At the DD-PBE0 on HSE06 geometries level, Mg on In's site next to P on In's site in zinc-blende InP (space group F-43m) (charge 0, spin 1/2, about C1 symmetry, nucleus: P with 3 P at 2.23 to 2.27 Å, part of the defect, 2.64 Å from the atom with the most spin) (remark: the isotropic part lacks core polarization) shows an isotropic component of the phosphorus-31 hyperfine tensor of 2090 MHz and a dipolar ³¹P hyperfine coupling T (A∥ = A_iso + 2T) of 32.8 MHz.